Calculated properties

single O adatom on bare Ti-terminated TiN(111) / transition-state theory on rev-vdW-DF2 (remark: the same calculation in r2SCAN+rVV10 missed its lab check on barriers; the program warned about an electronic state) / Γ_hop per path in the easiest direction at 25 °C 11000 s⁻¹ / Γ_hop per path in the easiest direction at 100 °C 620000 s⁻¹ / Γ_hop per path in the easiest direction at 250 °C 6.4e+07 s⁻¹ / Γ_hop per path in the easiest direction at 400 °C 8.3e+08 s⁻¹
bare Cu(111), reaction Mo(cht)(CO)3 → C10H7MoO3* + H* (by C-H scission; Mo(cht)(CO)3 = tricarbonyl(cycloheptatriene)molybdenum), 0.88 nm² cell / r2SCAN+rVV10 (remark: this method missed its lab check on barriers; crowded by its periodic images; the adsorbed molecule has a nearly broken bond) / reaction barrier from the adsorbed state 0.68 eV
an O vacancy with added 2 F near the interface of amorphous Al2O3 on amorphous InGaZnO4, 6.4 Å into the amorphous InGaZnO4 from interface 1 / HISS (remark: one site in one model; the defect moves or rebonds away from this site; a lower structure may be missing; not checked against measurements) / ΔE_pass relative to F2 molecules, EF at mid-gap of a-InGaZnO4 (negative = exothermic) -4.35 eV / energy of the passivation reaction with 2 HF that releases H2 (negative = exothermic), EF at midgap of amorphous InGaZnO4 1.73 eV
Gd-substituted polar orthorhombic Hf0.5Zr0.5O2 with Gd on 6.25% of cation sites and 1.56% of the O sites vacant to compensate it, (111) layer strained biaxially by -1%, random alloy modelled by a single Hf15Zr15Gd2O63 SQS, no domain walls, long axis as 1 and polarization direction as 3, fluorite taken as the nonpolar reference / DFT-PBEsol (remark: not checked against measurements) / second-order elastic constant C44 82 GPa / second-order elastic constant C55 80 GPa / second-order elastic constant C66 115 GPa
the gas-phase protolysis Cu(iPr-amd) + CH3OH → Cu(CH3O) + HiPr-amd, HiPr-amd: N,N'-diisopropylacetamidine, iPr-amd: N,N'-diisopropylacetamidinate / transition-state theory with Eckart tunneling on ωB97M-V//ωB97X-D3(BJ) (remark: this method missed its lab check on rates; in ωB97M-V at 300 °C it's limited by the products' separation, so only an upper bound; overstated, as the saddle lies below the reactants; the pair may be trapped as a complex) / log10 of the ratio of reaction rate to collision rate at 100 °C in the high-pressure limit -7.7 / log10 of the ratio of reaction rate to collision rate at 200 °C in the high-pressure limit -5.9 / log10 of the ratio of reaction rate to collision rate at 300 °C in the high-pressure limit -4.8 / log10 of the ratio of reaction rate to collision rate at 400 °C in the high-pressure limit -3.9
bare W(110), C atom (in CO; bonded to O, and to 3 W of the surface) of reacted tricarbonyl(2,3-dimethylbutadiene)ruthenium (split into C8H10O2Ru (on W) and CO (on W)), coverage 0.88 per nm² / RPBE ΔSCF on r2SCAN+rVV10 geometries (remark: its lab check passed, but had no case like this; other products may be lower) / C 1s binding energy (referenced to the Fermi level, calibrated to one measured line) 285.17 eV
YAuIn [P-62m], r2SCAN structure / DFT-r2SCAN / a-axis ρ₀λ figure of merit in the constant-mean-free-path approximation 66.6 ×10⁻¹⁶ Ω m² / (ρ₀λ)_c, constant mean free path 10.7 ×10⁻¹⁶ Ω m² / product of bulk resistivity and electron mean free path ρ0λ (constant λ, conductivity averaged over directions) 24.3 ×10⁻¹⁶ Ω m²
B2 RhAl, (110) surface orientation, [001] transport direction, no grain boundaries, purely diffuse surface scattering / r2SCAN + a Boltzmann size-effect model (remark: not checked against measurements; its bulk resistivity comes from a calculation that missed its lab check) / 295 K resistivity of a 5 nm-thick film 16.2 μΩ cm / 295 K resistivity of a 10 nm-thick film 11.5 μΩ cm / 295 K resistivity of a 20 nm-thick film 8.60 μΩ cm
gaseous Ni(iPr-amd), name: (N,N'-diisopropylacetamidinato)nickel / PBE0-D3(BJ)//ωB97X-D3(BJ) (remark: not checked against measurements) / VIE 6.28 eV / adiabatic IP 6.10 eV / vertical electron affinity EA_v 0.32 eV
F–Re pair (neutral atoms, isolated), lowest state found, head-on (180° c.m. scattering), c.m. energies / scalar-relativistic MP2 (remark: not checked against measurements; lacks spin-orbit coupling, which matters here) / r_min(E = 1 eV) 1.445 Å / r_min(E = 3 eV) 1.397 Å / r_min(E = 10 eV) 1.269 Å / r_min(E = 30 eV) 1.105 Å / r_min(E = 100 eV) 0.890 Å
gas-phase dissociative electron attachment e⁻ + RhMe(CO)2 → Rh(CO)2 + CH3⁻ / PBE0-D3(BJ)//ωB97X-D3(BJ) (remark: not checked against measurements) / 0 K thermochemical threshold energy 2.29 eV
α-cristobalite SiO2(101) surface with 4.9 single silanol groups per nm², surface O atom (bonded to Si, and to In of the adsorbate; 0.1 Å above the adsorbate-free surface's top heavy atom; one of 2 alike) beside reacted In(NMe2)3 (turned into C6H20InN3 (with H2 from the slab, on O)), areal coverage of 0.61 per square nanometer / PBEsol ΔSCF on r2SCAN+rVV10 geometries (remark: its lab check passed, but had no case like this; other products may be lower) / O 1s binding energy (referenced to the vacuum level of the adsorbate-free surface, calibrated to one measured line) 536.08 eV / O 1s CLS relative to the substrate component -1.87 eV
non-crystalline InGaZnO4 formed by cooling at 3 kelvin per picosecond, O atom (bonded to 1 Ga and 3 Zn at 1.91 to 2.03 Å), no defects, quench #8 / HSE06 on r2SCAN geometries (remark: such values missed their lab check; a learned potential made the glass) / ¹⁷O quadrupolar coupling constant C_Q 2.16 MHz
surface reaction cyclo[CH(CH2CH3)CH2CH2CH2CH2](ads) → cyclo[C(CH2CH3)CH2CH2CH2CH2](ads) + H(ads) on Co(0001) / rev-vdW-DF2 (remark: this method missed its lab check) / forward barrier Ea,fwd, referenced to the adsorbed reactant 1.11 eV / transition-state energy relative to the gas-phase reactant 0.40 eV
the aqueous cleavage of the Mo-O bond of MoO2(OH)-OMoO2OH (a cluster model of MoO3) by H3PO4, 3 further explicit waters, etchant at 1 mol/L, a path on which the metal first binds the new group / ωB97M-V/C-PCM//B3LYP-D4 (remark: this method missed its lab check; the change with temperature is unreliable; the metal has fewer neighbors than in many solids, so may react far more easily than its film; the metal may hold too few waters; ωB97M-V's barriers on metals are below measured ones; forms with a further bridge, which can be much lower, were left out) / lg(k/s⁻¹) per bond from Eyring theory at 80 °C and c(etchant) = 1 mol/L 6.8 / lg(k/s⁻¹) per bond from Eyring theory at 160 °C and c(etchant) = 1 mol/L 5.5
amorphous phase of In-Ga-Zn-O with 10:1:1 cation stoichiometry, O atom (bonded to 3 In; 3.45 Å from the defect) at interstitial H (charge -1; as H on metal; nearest metals In at 1.8 Å, In at 1.9 Å, Ga at 3.1 Å, Ga at 3.3 Å and In at 3.3 Å) / LAK on r2SCAN geometries (remark: such values missed their lab check; a learned potential made the glass; usually not the lowest form at this charge; includes a lasting rearrangement of the glass) / ¹⁷O quadrupolar coupling constant C_Q 2.40 MHz